First-principles data

r²SCAN run on a-InGaZnO4 (cooling rate 3 K/ps), Ga atom (bonded to 4 O; 3.89 Å from the defect) at an O vacancy (charge 0; the missing O was bonded to 3 In; nearest metals In at 1.9 Å, In at 2.0 Å, In at 2.1 Å, Zn at 2.9 Å and Ga at 3.4 Å) (remark: such values missed their lab check; a learned potential made the glass) finished: ⁷¹Ga QCC (C_Q) = 22.2 MHz, quadrupole asymmetry parameter η = 0.15